Computed values

## La$_{2}$NBi (100) surface (space group No. 129), 9.5 Å thick film
r²SCAN results
conduction band minimum below the vacuum level: 2.31 eV

## NbSn$_{2}$ (001) surface (space group No. 139), 13.9 Å thick film
r²SCAN results
DOS within ~0.2 eV of E$_{F}$: 0.496 states/eV per atom

## NaBa3Nb2O9 (space group P-3m1)
SG4 results
DOS within ~0.4 eV of E$_{F}$: 0.675 states/eV per atom

## CaIrO3-type magnesium metagermanate, Mo on the Mg site, sublattice concentration 1/6
PBEsol+DMFT results
largest paramagnetic-state d-shell local moment at long times: 1.957 μ_B
maximum equal-time d-shell moment: 2.174 μ_B

## LaRhP (space group No. 109), Sr on the La site, sublattice concentration 1/10
r²SCAN results
cell parameter a: 4.157 Å
c lattice constant: 14.29 Å
mean distance between the dopant and its 12 nearest neighbours: 3.195 Å
ΔV/V (per-atom volumes): 0.138 %

## CoPt$_{2}$Ni (100) surface (space group No. 139), 5.7 Å thick film
HSE results
remark: doubtful: it includes the strain energy of another functional's geometry
surface energy γ: 1.98 J/m2

## Cr$_{2}$Pd$_{4}$AgAu (space group No. 139)
HSE results
remark: doubtful: the cells may be in different spin or electronic states, so their differences needn't come from the stated change
magnetic moment: 0.98 μB/atom

## BaCu2Al, (10-10) film, about 7 Å thick (on the ordered crystal's own axes), with Ag for the outermost Cu
r²SCAN results
E$_{vac}$ − E$_{F}$: 3.02 eV

## Hf$_{2}$MnCo$_{3}$ (space group No. 166), neutral Mn vacancy, 24-atom supercell
r²SCAN results
DOS within ~0.4 eV of E$_{F}$: 0.869 states/eV per atom
spin polarization around the Fermi energy: -33.77 %
net μ$_{spin}$ per cell: 19.38 μ_B
largest single-site spin moment (m$_{max}$): 2.932 μ_B

## Ag$_{3}$AsS$_{4}$ (silver tetrathioarsenate) (space group No. 31), (100)-oriented surface, 15.5 Å thick film
r²SCAN+D3(BJ)-ATM results
IP: 5.91 eV

## Fe$_{3}$Ir$_{8}$, (100) thin film, approx. thickness: 8 Å, orientation: {510} (parent cubic basis), substitution: Rh for outermost Ir
HSEsol results
remark: doubtful
E$_{vac}$ − E$_{F}$: 4.90 eV

## ordered In$_{0.875}$Al$_{0.125}$Sb (space group No. 38), neutral Al-on-In antisite defect (site 2 of 4), 32 atoms per supercell, pure elements as reference
r²SCAN+rVV10 results
formation enthalpy: -0.08 eV